First-principles data

Formula & Symmetry & Case & Functional & Total spin magnetic moment of the cell [μB] & Maximum spin magnetic moment on a single atom [μB] \\
\hline
tetragonal Al3As2Sb & I-4m2 & neutral Al antisite on the Sb site, supercell of 30 atoms & HSE06 & 1.999 & 0.160 \\
w-boron nitride & - & neutral H interstitial, supercell of 36 atoms & r²SCAN & 1 & 0.366 \\